Computed values

At the r2SCAN meta-GGA level, AuAs3O8 (C2/m) (remark: doubtful: two programs disagree under PBEsol) shows a V/N of 14.4 A^3/atom.

According to r2SCAN meta-GGA, Ag2InAlTe2Se2 (P1) has a V/N of 29.2 A^3/atom.

At the HSE06 hybrid DFT level, ZrTiN (Cmmm) shows a V/N of 14.0 A^3/atom.

At the PET-MAD-S 1.6 (machine-learned potential) level, HgGa4P4Se (R3m) shows a V/N of 21.7 A^3/atom.